Calculated properties

compound & space group & system & experimental value & theory & remark & result \\
\hline
InAgSeTe (010) surface & Cc & 4.4 Å slab & - & WC & doubtful: it includes the strain energy of another functional's geometry & γ$_{surf}$ 0.31 J/m² \\
ordered Mg$_{2}$PtIn$_{0.5}$Al$_{0.5}$ & P-6m2 & Sn$_\text{In}$, 1 in every 4 substituted & - & PET-MAD-S 1.6 (machine-learned potential) & - & substitution energy -0.02 eV \\
Cd3ZnSSe3 & Pm & neutral S vacancy, 32-atom cell, from the pure elements & - & GGA-PBEsol & - & E$_{f}$ 2.75 eV \\
Pb5Se2Te3 & I4/mmm & (100) surface, 4.5 Å film & - & HSE06 hybrid DFT & - & theoretical bandgap energy 1.80 eV \\
Rb$_{2}$Te$_{5}$ (001) surface & C2/m & 15.3 Å slab & - & HSE12 & - & theoretical minimum direct band gap 1.118 eV \\
Ga$_{3}$Co$_{2}$RuSc$_{3}$ & P31m & Ru$_\text{Ga}^{0}$, calculated in a cell of 27 atoms & - & HISS & doubtful: the run may have ended in a false, metastable or unconverged electronic or spin state & mean density of states in a window of roughly ±0.4 eV centred on E$_{F}$ 0.409 states/eV per atom; near-E$_{F}$ spin polarization -8.74 %; M$_{tot}$ per cell 7.694 Bohr magnetons; maximum spin magnetic moment on a single atom 1.836 Bohr magnetons \\
Rb2Li2ThO4 & C2/m & - & - & DSH & - & theoretical largest E$_{g}$ near the Fermi energy 6.904 eV; theoretical E$_{LUMO}$ − E$_{HOMO}$ 6.904 eV \\
As$_{2}$O$_{3}$ & - & V$_\text{O}^{0}$ (site 1 of 3) in a sheet, 20-atom cell, O-rich growth conditions & - & MACE-MPA-0 (machine-learned potential) & - & E$_{f}$ 2.74 eV \\
ordered Ba$_{0.25}$Sr$_{0.75}$S (110) surface & P4/mmm & 6.1 Å slab & - & GGA-PBEsol & - & CBM depth below vacuum 1.92 eV \\
Sn$_{2}$Ge$_{2}$AsO$_{7}$ & Cm & intermediate pair configuration & - & HSE06 hybrid DFT & doubtful: it includes the strain energy of another functional's geometry & binding energy E$_{b}$ of the defect pair (negative for attraction) -2.498 eV \\
Pd$_{8}$GdLa$_{3}$Cd$_{4}$ & R-3m & - & - & r2SCAN meta-GGA & - & net magnetic moment μ 0.45 μB per atom \\
pinchite (Hg$_{5}$O$_{4}$Cl$_{2}$) & - & N$_\text{O}$, 1 in every 16 substituted & - & DFT-LDA & - & theoretical largest E$_{g}$ near the Fermi energy 0.219 eV; theoretical E$_{LUMO}$ − E$_{HOMO}$ 0.219 eV \\
CdSe (001) surface & P4$_{2}$/mnm & 8.6 Å slab & CdSe (wurtzite, P63mc): electron affinity 4.95 eV (300 K) & GGA-PBEsol & - & CBM depth below vacuum 4.27 eV \\
Ga$_{2}$HgSe$_{2}$ (010) surface & C2/m & 7.5 Å slab & - & HSE06 hybrid DFT & - & theoretical minimum direct band gap 1.047 eV \\
GaRb$_{4}$I$_{5}$ (110) surface & I4 & 15.9 Å slab & - & r2SCAN meta-GGA & - & CBM depth below vacuum 1.19 eV \\
Cd$_{3}$ZnY$_{2}$Mg & Cm & - & - & GGA-PBEsol & - & K$_{0}$ 64 GPa \\